Computed values

Crystal & Symmetry & Case & expt. & Functional & Remark & Result \\
\hline
ordered Mg0.4Hg0.6Se0.2Te0.8 & Immm & - & - & PET-OMat-S (machine-learned potential) & - & atomic volume 27.3 A^3/atom \\
LiMgCoPb & F-43m & - & - & MACE-MPA-0 (machine-learned potential) & - & Hill shear modulus 33.31 GPa; polycrystalline Young's modulus (Hill) 83.71 GPa; C11 85.05 GPa; C12 43.48 GPa; C44 45.70 GPa; ν (Hill average) 0.257 \\
MgVIr4Ga2 & P4/mmm & - & - & PBEsol & - & ΔHf -0.45 eV per atom \\
1T-HfTe2 & - & [11-20], [0001] shear strain component = +1.2% & - & HSE06+D3(BJ) & - & DOS near EF (about ±0.2 eV) 0.085 states/eV per atom \\
Co2Ag3Cu3 & Amm2 & - & - & EAM (force field) & - & Hill shear modulus 39.73 GPa; polycrystalline Young's modulus (Hill) 107.9 GPa; ν (Hill average) 0.357; longitudinal wave speed cL in a polycrystal 4.364 km s⁻¹; vt (polycrystal) 2.055 km s⁻¹; Debye temperature derived from elastic moduli 286.1 K \\
Y6RuO12 & R-3 & - & - & LDA & - & net magnetization 0.11 μB per atom \\
CaMgCo4 & F-43m & - & - & N12 & - & net magnetization 0.84 μB per atom \\
CuNbS3 & P2_1/m & - & - & rev-vdW-DF2 & - & atomic volume 16.6 A^3/atom \\
Cu2AsCl & P3m1 & at 1.5 GPa & - & r2SCAN & - & unit-cell edge length a 3.356 angstrom; c-axis lattice parameter 6.871 angstrom; ρ 5.884 g cm⁻³; average distance from each atom to its closest neighbor 2.354 angstrom; minimum first-shell distance around Cl 2.242 angstrom; longest Cl–neighbour distance in the first coordination sphere 2.493 angstrom \\
Cu3CS4 & I-42m & - & - & r2SCAN & - & unit-cell edge length a 5.026 angstrom; c-axis lattice parameter 9.714 angstrom; ρ 4.478 g cm⁻³; average distance from each atom to its closest neighbor 2.013 angstrom; minimum first-shell distance around S 1.860 angstrom; longest S–neighbour distance in the first coordination sphere 1.860 angstrom \\
Ag2MoBr6 & R-3 & +1% [11-20] uniaxial strain, lateral dimensions fixed & - & PBEsol+DMFT & - & largest long-lived d-shell local moment in the paramagnetic state 2.099 μ_B; largest instantaneous d-shell magnetic moment 2.568 μ_B \\
ZnY2GeN4 & I-42m & - & - & PBEsol & - & ΔHf -0.79 eV per atom \\
Cd2ZnSb2 & P3m1 & constrained to the Mg2ZnSb2 lattice & - & HSE06 & - & calculated energy gap 0.00 eV \\
Y2Pt4PbGa & P-3m1 & - & - & HSE06 & - & calculated energy gap 0.00 eV \\
Ta4Au & I4/m & - & - & HSE06 & - & ΔHf -0.04 eV per atom \\
IrCo5Ag2 & Amm2 & - & - & LDA & - & DOS near EF (about ±0.2 eV) 1.385 states/eV per atom; spin polarisation near the Fermi level -68.87 %; maximum spin magnetic moment on a single atom 1.752 μ_B \\
A15 Ta3Au & - & -1.2% uniaxial strain parallel to [110] & - & r2SCAN & - & ρ 17.37 g cm⁻³; average distance from each atom to its closest neighbor 2.679 angstrom; minimum first-shell distance around Ta 2.602 angstrom; longest Ta–neighbour distance in the first coordination sphere 3.224 angstrom; strain averaged over the two transverse directions 0.467 % \\
AcFeO6Br & P312 & - & - & HSE06 & - & maximum spin magnetic moment on a single atom 1.965 μ_B \\
Zr3As4 & I-43d & - & - & LDA (VWN) & - & DOS near EF (about ±0.4 eV) 0.275 states/eV per atom \\
PtZr2Se3Te2S & Cm & - & - & r²SCAN+D3(BJ) & - & average of the 6 shortest interatomic distances from the Pt site 2.614 angstrom \\
AuS & P2_1/c & - & - & HSE06 & - & calculated energy gap 0.90 eV \\
TaCu2 & I4/mmm & - & - & r2SCAN & - & Debye temperature derived from elastic moduli 277.8 K \\
Cu2NiSn & P4/nmm & constrained to the Ag2NiSn lattice & - & HSE12 & doubtful: it relaxed to a cell whose proportions differ from the given one's by over 8% & DOS near EF (about ±0.2 eV) 0.273 states/eV per atom \\
GaBN2 & P-4m2 & - & - & MACE-MPA-0 (machine-learned potential) & - & Hill shear modulus 141.3 GPa; polycrystalline Young's modulus (Hill) 352.8 GPa; C11 491.4 GPa; C12 19.72 GPa; C13 173.0 GPa; C33 393.3 GPa \\
ordered Cs0.75Na0.25Se & Immm & - & - & r2SCAN & - & ΔHf -1.08 eV per atom \\
La2GaTe & P4/mmm & - & - & r2SCAN & - & DOS near EF (about ±0.2 eV) 0.791 states/eV per atom; mean Fermi velocity ⟨vF⟩ 3.463 10⁵ m/s; Hill shear modulus 19.75 GPa; polycrystalline Young's modulus (Hill) 52.71 GPa; relative energy E_rel (reference: Cmcm structure) 68.75 meV/atom; ν (Hill average) 0.335 \\
zeta′-Au5Sn & - & (0001) in-plane biaxial strain of +3% & unstrained Au5Sn (R32): band gap = 0 eV (a metal, no gap) & r2SCAN & - & calculated energy gap 0.00 eV \\
Cd2Zn3Ga3 & R32 & - & - & SG4 & - & DOS near EF (about ±0.2 eV) 0.344 states/eV per atom \\
As2SO2 & P1 & P1 order with 44% unlike pairs & - & r²SCAN+D3(BJ) & - & energy relative to the ordered C2 structure -19.68 meV/atom \\
RuPtRhAl & F-43m & - & - & WC & - & mean Fermi velocity ⟨vF⟩ 2.094 10⁵ m/s \\
Zr3Ru3Si2Ge & P-62m & P-62m-ordered, unlike-pair fraction 42% & - & PET-OMAD-S (machine-learned potential) & - & ΔE relative to the P-62m ordered structure (50% unlike pairs) -47.35 meV/atom \\
Sr2LuSbO6 & C2/m & - & - & AM05 & doubtful: it includes the strain energy of another functional's geometry & ΔHf -2.77 eV per atom \\